First-principles data

- neptunium(VI) oxide (space group R-3c, No. 167): r2SCAN with the gap of HSE06, with independent particles film k at 248 nm 1.16, film RI at 248 nm 2.07
- Au4TiSc (space group P4/mmm, No. 123): r2SCAN, with independent particles film k at 248 nm 2.75, film RI at 248 nm 2.38
- Sc3LiSe4 (space group I4/mmm, No. 139): r2SCAN, with independent particles film k at 248 nm 1.62, film RI at 248 nm 2.42
- SnICl (space group P3m1, No. 156): r2SCAN with the gap of HSE06, with independent particles film k at 248 nm 2.09, film RI at 248 nm 3.08
- PdSiSe (space group Pca2_1, No. 29): r2SCAN with the gap of HSE06, with independent particles film k at 248 nm 2.17, film RI at 248 nm 1.63
- Mg2SiTe4 (space group I-4): r2SCAN with the gap of HSE06, with independent particles film k at 248 nm 1.65, film RI at 248 nm 2.91
- copper(I) chromite (space group R-3m, No. 166): r2SCAN+U with the gap of HSE06, with independent particles film k at 248 nm 1.20, film RI at 248 nm 2.69
- Tl4Na16GeTe12 (space group I23, No. 197): r2SCAN with the gap of HSE06, with independent particles film k at 248 nm 1.60, film RI at 248 nm 2.55